{"formula": "ScInZr2N4", "sg": "R3m", "case": "neutral In-on-Zr antisite (site 1 of 2), 32-atom cell", "xc": "r²SCAN", "density of states within about 0.4 eV of the Fermi level [states/eV per atom]": 0.164}
{"formula": "Pt5Rh3", "sg": "I4/mmm", "xc": "revPBE", "remark": "doubtful: the average over energy may be far from the value at the Fermi level itself, and can even change the other way", "density of states within about 0.4 eV of the Fermi level [states/eV per atom]": 1.570}
{"formula": "Pt2Ni5", "sg": "R-3m", "xc": "PBE", "density of states within about 0.4 eV of the Fermi level [states/eV per atom]": 1.434, "spin polarisation near the Fermi level [%]": -65.06, "largest spin moment on one atom [μB]": 0.742}
{"formula": "δ′-NbN", "case": "Ta substitutional on Nb, 1/18 substitution", "xc": "PBE", "density of states within about 0.4 eV of the Fermi level [states/eV per atom]": 0.207}
{"formula": "TiHf2CN2", "sg": "P3m1, no. 156", "case": "Zr substitutional on Hf (site 3 of 4), with 25% zirconium", "xc": "PBEsol", "density of states within about 0.4 eV of the Fermi level [states/eV per atom]": 0.307}
{"formula": "WSi3C4", "sg": "P3m1, no. 156", "xc": "RPBE", "density of states within about 0.4 eV of the Fermi level [states/eV per atom]": 0.192}
{"formula": "Cu2Ni2N", "sg": "P4/mmm, no. 123", "case": "Al substitutional on Cu, with 25% aluminum", "xc": "PBEsol", "density of states within about 0.4 eV of the Fermi level [states/eV per atom]": 0.487}
{"formula": "NiAs-type BiNi", "xc": "LDA", "density of states within about 0.4 eV of the Fermi level [states/eV per atom]": 0.645}
{"formula": "TlCu2Te2", "sg": "I4/mmm, no. 139", "case": "neutral Tl vacancy, 25-atom supercell", "xc": "rSCAN", "density of states within about 0.4 eV of the Fermi level [states/eV per atom]": 0.366}
{"formula": "MoTaN2", "sg": "P-3m1, no. 164", "case": "W substitutional on Mo, 1/9 substitution", "xc": "WC", "density of states within about 0.4 eV of the Fermi level [states/eV per atom]": 0.357}
{"formula": "YB2C2", "sg": "C2/m, no. 12", "case": "N substitutional on B, 1/12 substitution", "xc": "PBE", "density of states within about 0.4 eV of the Fermi level [states/eV per atom]": 0.176}
{"formula": "Sc2Ca2CP2", "sg": "P-6m2, no. 187", "case": "Ge substitutional on P, with 12.5% germanium", "xc": "PBEsol", "density of states within about 0.4 eV of the Fermi level [states/eV per atom]": 0.355}
{"formula": "Pd2Co3Fe", "sg": "P3m1, no. 156", "xc": "PBEsol", "density of states within about 0.4 eV of the Fermi level [states/eV per atom]": 1.057, "spin polarisation near the Fermi level [%]": -46.17, "largest spin moment on one atom [μB]": 2.834}
{"formula": "PdTa2S4Se2", "sg": "Cm", "case": "Hf substituting for Ta (next to 3 S and 4 Se), 16.7% Hf", "xc": "optB88-vdW", "remark": "doubtful", "density of states within about 0.4 eV of the Fermi level [states/eV per atom]": 0.196}
{"formula": "AlPS3", "case": "2D form", "xc": "PBEsol", "remark": "doubtful", "density of states within about 0.4 eV of the Fermi level [states/eV per atom]": 0.435}
{"formula": "WNbS2Se2", "sg": "P-6m2, no. 187", "xc": "LDA", "remark": "doubtful", "density of states within about 0.4 eV of the Fermi level [states/eV per atom]": 0.410}